Relaxed structures from a DFT study of C on N's site next to S on N's site in AlN (P63mc)

They can include metastable forms, forms that only their symmetry keeps from distorting, and reference structures, such as a clean host or a free molecule. Many lattices were held, and may come from another functional. Learned potentials proposed many of the starting structures, and made any amorphous part.

A supercell with the defect (36 Al, 1 C, 34 N and 1 S atoms, charge +1, net moment 1 μB), relaxed in r2SCAN:
72
Lattice="-7.7678 -2.6908 -4.9789 7.7678 2.6908 -4.9789 4.6607 -8.0725 4.9789" pbc="T T T"
N -1.579 -0.903 -8.075
N 1.548 -0.869 -8.079
Al -0.006 -1.73 -7.545
N 1.621 -4.506 -5.661
N 0.008 -1.728 -5.658
C -1.62 -4.525 -5.56
N 4.664 -4.494 -5.565
N -3.133 -1.773 -5.557
N 3.089 -1.802 -5.56
N 4.655 0.89 -5.572
Al 0.051 -3.561 -5.477
Al 1.554 -6.277 -4.994
Al 4.655 -6.285 -4.977
Al -3.182 -3.558 -4.957
Al 3.122 -3.594 -4.986
Al -1.563 -0.905 -4.996
Al 1.549 -0.88 -4.989
Al 4.631 -0.886 -4.972
Al 6.177 1.806 -4.974
S -0.025 -3.605 -3.197
N -4.633 -6.267 -3.093
N 1.583 -6.312 -3.088
N 4.662 -6.283 -3.081
N 7.761 -6.267 -3.077
N 3.16 -3.591 -3.081
N 6.236 -3.593 -3.084
N -1.585 -0.865 -3.089
N 1.568 -0.855 -3.086
N 4.649 -0.89 -3.082
N 7.8 -0.875 -3.077
N -1.58 -6.352 -3.048
N -3.188 -3.582 -3.05
Al 6.219 -1.787 -2.599
Al 9.376 -1.817 -2.57
Al -3.129 -7.228 -2.478
Al 0.012 -7.183 -2.482
Al 3.127 -7.207 -2.494
Al 6.219 -7.161 -2.485
Al -4.722 -4.485 -2.479
Al 4.706 -4.495 -2.484
Al 7.776 -4.487 -2.472
Al -3.127 -1.787 -2.484
Al 3.103 -1.793 -2.486
Al 4.65 0.897 -2.473
Al -1.811 -4.633 -2.406
Al 1.784 -4.616 -2.401
Al -0.01 -1.533 -2.409
N -1.558 -9.852 -0.597
N 0.004 -7.169 -0.593
N 3.103 -7.187 -0.602
N 6.219 -7.17 -0.59
N -1.577 -4.496 -0.551
N 1.578 -4.496 -0.557
N 4.652 -4.523 -0.595
N 7.785 -4.509 -0.578
N 10.873 -4.486 -0.598
N -0.015 -1.767 -0.565
N 3.064 -1.792 -0.599
Al -0.012 -8.953 0.007
Al -1.549 -6.307 0.005
Al 1.557 -6.308 0.005
Al 4.652 -6.303 -0.006
Al 7.773 -6.288 0.004
Al 6.212 -3.667 0.027
Al 0.007 -3.581 -0.026
Al 3.142 -3.572 0.003
Al 1.553 -0.87 0.001
N 1.546 -6.288 1.884
N 4.647 -6.304 1.895
N 7.779 -6.272 1.899
Al 3.083 -7.158 2.488
Al 6.232 -7.137 2.487

A supercell with the defect (36 Al, 1 C, 34 N and 1 S atoms, charge +1, net moment 1 μB), relaxed in HSE06:
72
Lattice="-7.7678 -2.6908 -4.9789 7.7678 2.6908 -4.9789 4.6607 -8.0725 4.9789" pbc="T T T"
N -1.58 -0.903 -8.075
N 1.547 -0.868 -8.079
Al -0.007 -1.729 -7.547
N 1.622 -4.505 -5.662
N 0.008 -1.727 -5.659
C -1.619 -4.524 -5.556
N 4.664 -4.494 -5.564
N -3.134 -1.773 -5.557
N 3.089 -1.802 -5.56
N 4.655 0.89 -5.572
Al 0.055 -3.558 -5.48
Al 1.554 -6.276 -4.994
Al 4.655 -6.285 -4.977
Al -3.183 -3.557 -4.955
Al 3.122 -3.594 -4.986
Al -1.564 -0.905 -4.996
Al 1.549 -0.88 -4.989
Al 4.63 -0.885 -4.972
Al 6.176 1.806 -4.975
S -0.027 -3.607 -3.199
N -4.631 -6.267 -3.093
N 1.583 -6.312 -3.088
N 4.662 -6.283 -3.08
N 7.761 -6.266 -3.077
N 3.16 -3.591 -3.08
N 6.237 -3.593 -3.084
N -1.585 -0.865 -3.089
N 1.569 -0.855 -3.086
N 4.649 -0.891 -3.082
N 7.8 -0.874 -3.077
N -1.581 -6.353 -3.046
N -3.19 -3.582 -3.048
Al 6.22 -1.787 -2.606
Al 9.377 -1.817 -2.572
Al -3.129 -7.23 -2.477
Al 0.013 -7.183 -2.482
Al 3.127 -7.208 -2.494
Al 6.219 -7.161 -2.485
Al -4.723 -4.485 -2.478
Al 4.706 -4.494 -2.484
Al 7.776 -4.487 -2.472
Al -3.127 -1.787 -2.483
Al 3.103 -1.793 -2.485
Al 4.65 0.897 -2.473
Al -1.814 -4.635 -2.405
Al 1.785 -4.617 -2.4
Al -0.01 -1.532 -2.408
N -1.558 -9.852 -0.598
N 0.004 -7.169 -0.593
N 3.103 -7.188 -0.602
N 6.219 -7.17 -0.59
N 1.578 -4.496 -0.557
N 4.652 -4.523 -0.595
N 7.786 -4.509 -0.578
N 10.873 -4.486 -0.597
N -0.016 -1.766 -0.564
N 3.064 -1.792 -0.599
N -1.578 -4.496 -0.55
Al -0.012 -8.953 0.007
Al -1.548 -6.308 0.004
Al 1.557 -6.309 0.005
Al 4.652 -6.303 -0.006
Al 7.773 -6.288 0.004
Al 6.212 -3.669 0.028
Al 0.007 -3.581 -0.029
Al 3.143 -3.572 0.003
Al 1.553 -0.87 0
N 1.546 -6.288 1.884
N 4.646 -6.305 1.895
N 7.779 -6.271 1.899
Al 3.082 -7.158 2.488
Al 6.233 -7.137 2.487

A supercell with the defect (36 Al, 1 C, 34 N and 1 S atoms, charge +1, net moment 1 μB), relaxed in PBEsol:
72
Lattice="-7.7678 -2.6908 -4.9789 7.7678 2.6908 -4.9789 4.6607 -8.0725 4.9789" pbc="T T T"
N -1.583 -0.904 -8.075
N 1.548 -0.866 -8.079
Al -0.007 -1.729 -7.549
N 1.625 -4.507 -5.662
N 0.009 -1.725 -5.659
C -1.618 -4.524 -5.557
N 4.664 -4.494 -5.563
N -3.134 -1.772 -5.556
N 3.089 -1.802 -5.559
N 4.655 0.89 -5.574
Al 0.051 -3.561 -5.487
Al 1.554 -6.275 -4.994
Al 4.655 -6.285 -4.977
Al -3.177 -3.558 -4.957
Al 3.122 -3.594 -4.985
Al -1.563 -0.907 -4.996
Al 1.549 -0.881 -4.988
Al 4.631 -0.886 -4.974
Al 6.175 1.806 -4.975
S -0.027 -3.607 -3.204
N -4.629 -6.265 -3.093
N 1.582 -6.313 -3.089
N 4.661 -6.283 -3.08
N 7.76 -6.266 -3.076
N 3.161 -3.589 -3.081
N 6.237 -3.595 -3.084
N -1.588 -0.866 -3.091
N 1.57 -0.856 -3.086
N 4.646 -0.889 -3.082
N 7.8 -0.874 -3.074
N -1.58 -6.356 -3.046
N -3.191 -3.58 -3.049
Al 6.216 -1.788 -2.591
Al 9.378 -1.817 -2.574
Al -3.13 -7.231 -2.477
Al 0.013 -7.183 -2.483
Al 3.126 -7.208 -2.494
Al 6.218 -7.16 -2.484
Al -4.725 -4.485 -2.478
Al 4.706 -4.495 -2.484
Al 7.776 -4.487 -2.47
Al -3.127 -1.786 -2.485
Al 3.102 -1.793 -2.486
Al 4.649 0.897 -2.471
Al -1.815 -4.635 -2.408
Al 1.785 -4.617 -2.399
Al -0.01 -1.532 -2.407
N -1.559 -9.851 -0.598
N 0.005 -7.169 -0.593
N 3.103 -7.188 -0.602
N 6.22 -7.17 -0.589
N -1.576 -4.495 -0.55
N 1.578 -4.495 -0.553
N 4.653 -4.523 -0.595
N 7.787 -4.51 -0.577
N 10.873 -4.486 -0.597
N -0.015 -1.767 -0.561
N 3.064 -1.791 -0.599
Al -0.013 -8.952 0.007
Al -1.548 -6.306 0.003
Al 1.558 -6.309 0.005
Al 4.652 -6.304 -0.006
Al 7.773 -6.288 0.004
Al 6.215 -3.664 0.028
Al 0.006 -3.582 -0.026
Al 3.145 -3.57 0.002
Al 1.553 -0.869 0
N 1.545 -6.289 1.884
N 4.646 -6.307 1.894
N 7.78 -6.271 1.899
Al 3.082 -7.159 2.488
Al 6.232 -7.136 2.486

A supercell with the defect (36 Al, 1 C, 34 N and 1 S atoms, charge +1, net moment 1 μB), relaxed in RPBE:
72
Lattice="-7.7678 -2.6908 -4.9789 7.7678 2.6908 -4.9789 4.6607 -8.0725 4.9789" pbc="T T T"
N -1.582 -0.904 -8.075
N 1.548 -0.867 -8.079
Al -0.007 -1.73 -7.547
N 1.624 -4.507 -5.66
N 0.008 -1.726 -5.657
C -1.62 -4.525 -5.558
N 4.664 -4.493 -5.563
N -3.134 -1.773 -5.556
N 3.09 -1.802 -5.559
N 4.655 0.89 -5.574
Al 0.049 -3.562 -5.484
Al 1.553 -6.275 -4.994
Al 4.655 -6.285 -4.977
Al -3.177 -3.559 -4.959
Al 3.121 -3.594 -4.985
Al -1.563 -0.907 -4.996
Al 1.549 -0.881 -4.989
Al 4.632 -0.886 -4.974
Al 6.176 1.806 -4.975
S -0.026 -3.607 -3.202
N -4.629 -6.265 -3.093
N 1.581 -6.313 -3.089
N 4.661 -6.283 -3.08
N 7.76 -6.266 -3.077
N -3.189 -3.58 -3.051
N 3.16 -3.588 -3.081
N 6.237 -3.594 -3.083
N -1.588 -0.867 -3.091
N 1.571 -0.857 -3.087
N 4.647 -0.889 -3.081
N 7.8 -0.874 -3.075
N -1.578 -6.354 -3.048
Al 6.217 -1.787 -2.592
Al 9.378 -1.817 -2.573
Al -3.129 -7.23 -2.477
Al 0.013 -7.183 -2.483
Al 3.126 -7.207 -2.494
Al 6.218 -7.16 -2.485
Al -4.723 -4.485 -2.478
Al 4.706 -4.494 -2.484
Al 7.776 -4.487 -2.47
Al -3.127 -1.786 -2.485
Al 3.103 -1.793 -2.486
Al 4.649 0.896 -2.471
Al -1.813 -4.634 -2.408
Al 1.784 -4.616 -2.399
Al -0.01 -1.533 -2.408
N -1.559 -9.852 -0.598
N 0.004 -7.168 -0.593
N 3.103 -7.188 -0.601
N 6.22 -7.17 -0.589
N -1.575 -4.495 -0.55
N 1.577 -4.495 -0.553
N 4.652 -4.523 -0.595
N 7.786 -4.509 -0.577
N 10.873 -4.486 -0.597
N -0.015 -1.768 -0.561
N 3.064 -1.791 -0.599
Al -0.013 -8.952 0.007
Al -1.548 -6.305 0.003
Al 1.557 -6.309 0.004
Al 4.652 -6.303 -0.006
Al 7.773 -6.288 0.004
Al 6.214 -3.663 0.026
Al 0.006 -3.582 -0.027
Al 3.145 -3.57 0.002
Al 1.553 -0.869 0
N 1.545 -6.289 1.884
N 4.646 -6.306 1.894
N 7.78 -6.272 1.899
Al 3.082 -7.159 2.488
Al 6.232 -7.137 2.486
